According to PET-OMat-S (machine-learned potential), AlHfZn [I4mm] (remark: without LO-TO splitting) has a top optical phonon of 266 cm-1.
At the rVV10 level, trigonal SnCdTe2 [P3m1, #156] (cell parameters taken from SnZnTe2) (remark: without LO-TO splitting) shows a top optical phonon of 175 cm-1.